Calculated properties

1T-TiS₂, substitutional C impurity at the S site, 1 in 18 by rVV10 → DOS near E_F (about ±0.4 eV) 0.296 states/eV per atom
Ir1 Ni2 Pd1 Si2 in P4mm, #99, neutral Ni-on-Pd antisite defect, 24-atom cell by HSE06 → DOS near E_F (about ±0.4 eV) 0.261 states/eV per atom
C2 Hf1 Si2 Ti3 in Pm, #6, neutral Si vacancy (10-fold site), 32-atom cell by r²SCAN → DOS near E_F (about ±0.4 eV) 0.430 states/eV per atom
Ti₂AlC MAX phase, substitutional Mo impurity at the Ti site, 1 in 16 by GGA-PBEsol → DOS near E_F (about ±0.4 eV) 0.402 states/eV per atom
Al1 Co2 Si2 in P3̄m1, #164, substitutional Mg impurity at the Co site, 1 in 12 by LDA → DOS near E_F (about ±0.4 eV) 0.278 states/eV per atom
Al3 Br4 Ni1 Te4 in P1, #1 by rev-vdW-DF2 → DOS near E_F (about ±0.4 eV) 0.246 states/eV per atom, spin polarization near the Fermi level -2.71 %, largest local spin magnetic moment μ_spin 0.516 μB
A15 Nb₃Ir by vdW-DF3-opt2 → DOS near E_F (about ±0.4 eV) 0.789 states/eV per atom
Mo2GaC MAX phase in P63/mmc, Mn substituting for Mo, 1 in 16 by r²SCAN+rVV10 → DOS near E_F (about ±0.4 eV) 0.530 states/eV per atom, spin polarization near the Fermi level -3.65 %, net spin magnetization integrated over the cell 3.18 μB, largest local spin magnetic moment μ_spin 3.143 μB
RuRhCoAl3 in P3m1 by GGA-PBEsol → DOS near E_F (about ±0.4 eV) 0.315 states/eV per atom
Zr4C2SbAs in P-6m2, neutral O interstitial, 32-atom cell by vdW-DF-cx → DOS near E_F (about ±0.4 eV) 0.409 states/eV per atom
Ag1 Au4 in I4/mmm, #139, substitutional Li impurity at the Ag site, 1 in 5 by r²SCAN → DOS near E_F (about ±0.4 eV) 0.242 states/eV per atom
As1 Ca1 N1 Ni1 in P4/nmm, #129, substitutional Ti impurity at the Ca site, 1 in 8 by v2-sregTM → DOS near E_F (about ±0.4 eV) 0.373 states/eV per atom